1. Si on Hf's site near the interface of monoclinic HfO2(001) on amorphous SiO2, distance from interface 2 into m-HfO$_2$: 0.4 Å, site bonded to 7 oxygen atoms: TASK (remark: one site in one model; a metastable level in HSE06; includes a wider rearrangement of the stack; not converged with the cell's size; the same calculation in HSE06 missed its lab check) ε(-1/-2) − E$_{VBM}$ (monoclinic HfO$_2$) 5.21 eV